DFT results

* hydroxylated β-Ga2O3(010), with 5.8 terminal OH and 5.8 bridging OH per nm², surface Ga atom (bonded to 4 O, and to F of the adsorbate; 1.9 Å below the adsorbate-free surface's top heavy atom) beside reacted HF (split into F (on Ga) and H2O (with OH from the slab, with no bond to the surface)), coverage 0.73 per nm²: r²SCAN ΔSCF on r²SCAN+rVV10 geometries (remark: its lab check passed, but had no case like this; other products may be lower) ΔBE(Ga 2p3/2) vs. the substrate peak 0.35 eV, initial-state contribution to the Ga 2p3/2 core-level shift relative to the substrate peak 0.06 eV, final-state (screening) contribution to the Ga 2p3/2 binding energy shift from the substrate line 0.29 eV